DFT results

When monoclinic InGa₃Al₂N₆ in Cm (-1% uniaxial strain along [010]) is calculated with PBEsol, the strain energy E_s is 1.026 meV/atom and the uniaxial stress σ (positive in tension) is -2.732 GPa.